DFT results

When Sr4In2N in #141 is calculated with r2SCAN, the Wulff shape elongation is 1.16, the particle flatness (Wulff model) is 1, the Wulff area fraction of the main facet family is 31 %, the area-weighted mean surface energy from the Wulff construction is 0.64 J m⁻², the formation energy ΔEf for a 5 nm crystallite is -0.495 eV per atom and the sphericity (Wulff construction) is 0.95.
When Mg5ZnO6 in C2/m is calculated with r²SCAN for the defects, against the other code's G0W0 band edges, the p-type pinning level above the G0W0 valence band edge is 0.95 eV and the depth of the n-type pinning level below the G₀W₀ quasiparticle CBM is 1.81 eV.
We ran r²SCANh on In31RhTe16S32 in Cm and found that its ΔHf is -0.65 eV per atom.
When HfZr2Se6 in #164 is calculated with r²SCAN+rVV10, the ρ is 6.04 g/cm³, the energy above the convex hull of competing phases is 1 meV per atom and the cohesive energy is 5.43 eV per atom.
When LaSnO in #129 is calculated with r2SCAN, the ρ is 6.20 g/cm³, the energy above the convex hull of competing phases is 43 meV per atom, the cohesive energy is 5.65 eV per atom and the density of states at the Fermi energy is 0.24 per eV per atom.
We ran r2SCAN on C15 CaPt2 in #227 and found that its ΔHf is -1.02 eV per atom.
When Cd3Te2S in Cc is calculated with HSE06, the theoretical bandgap is 1.55 eV.
When the (10-14) surface of Sc2AsS in R-3m is calculated with r2SCAN (remark: on (10−14), next to Sc), the r²SCAN barrier height ΔE‡ for dissociating adsorbed H2 is 1.59 eV, the dissociative adsorption barrier of gas-phase H2 (r2SCAN) is 1.41 eV, the r²SCAN co-adsorption energy of adjacent H2 fragments is 1.06 eV and the H2 dissociation TS energy (r2SCAN) is 1.41 eV.